Calculated properties

We ran TM on Br incorporated on the S sublattice (BrS) in CsS2Yb (space group No. 194) (1 of 16 replaced) (remark: doubtful: it includes the strain energy of another functional's geometry) and found that its substitutional energy is 1.10 eV. When the (101) surface of Ba2Sr4Bi3O2 (space group I4/mmm) (14.9 Å film) is calculated with DFT-PBEsol, the density of states N(E) averaged over approximately E_F ± 0.2 eV is 0.583 states/eV per atom. We ran DFT-PBEsol on a (100) slab of CaSe6Sn4 (thickness t ≈ 9 Å (ordered-cell indices), Te substitution at the outermost Se sites) and found that its average distance from each atom to its closest neighbor is 2.768 Å, its z_max − z_min of the atomic positions is 7.474 Å and its substituent–host NN distance in the slab is 3.036 Å. When AgPdSc2 (110) (space group No. 225) (slab thickness = 4.7 Å) is calculated with DFT-r2SCAN, the average distance from each atom to its closest neighbor is 2.675 Å, the geometric slab thickness excluding atomic radii is 2.368 Å and the minimum interatomic distance is 2.626 Å. We ran r2SCAN+D3(BJ)-ATM on rubidium aluminate (110) (space group No. 122) (slab thickness = 7.9 Å) and found that its γ_surf is 1.39 J/m². When Si incorporated on the Al sublattice (SiAl) (site 2 of 3) in Al6Mn (space group No. 63) (dopant: Si, 2.78%) is calculated with DFT-HSE06, the density of states N(E) averaged over approximately E_F ± 0.4 eV is 0.223 states/eV per atom. When CaCu6Y2 (10-10) (space group No. 191) (slab thickness = 18.8 Å) is calculated with HISS, the calculated E_g is 0.00 eV. We ran DFT-r2SCAN on Mo incorporated on the Pd sublattice (MoPd) in palladium diselenide (space group No. 205) (1 of 8 replaced) and found that its density of states N(E) averaged over approximately E_F ± 0.4 eV is 0.563 states/eV per atom. We ran WC on the (11-20) surface of Cs3RbNa2As2 (space group P3m1) (5.4 Å film) and found that its valence band maximum below the vacuum level is 1.18 eV. We ran DFT-r2SCAN on HfNi2Si2 (100) (space group No. 139) (slab thickness = 7.4 Å) and found that its γ_surf is 2.45 J/m². When BaMnN3 (100) (space group No. 63) (slab thickness = 8.3 Å) is calculated with BEEF-vdW, the density of states N(E) averaged over approximately E_F ± 0.2 eV is 0.436 states/eV per atom. We ran DFT-HSE06 on CrMo2N4W (space group No. 187) (remark: doubtful: it includes the strain energy of another functional's geometry) and found that its formation energy is -0.20 eV atom⁻¹. When HMgN (110) (space group No. 40) (slab thickness = 3.5 Å) is calculated with LAK (remark: doubtful: it includes the strain energy of another functional's geometry), the γ_surf is 0.98 J/m². When CuRh3Zn2 (010) (space group No. 65) (slab thickness = 12.6 Å) is calculated with DFT-r2SCAN, the γ_surf is 1.86 J/m². We ran DFT-r2SCAN on Al3CuPt (11-20) (space group No. 156) (slab thickness = 6.3 Å) and found that its WF is 4.68 eV. We ran DFT-PBEsol on a neutral W-on-Mn antisite (site 4 of 4) in W3MoMn8 (space group P3m1) (36-atom cell) and found that its density of states N(E) averaged over approximately E_F ± 0.4 eV is 1.223 states/eV per atom.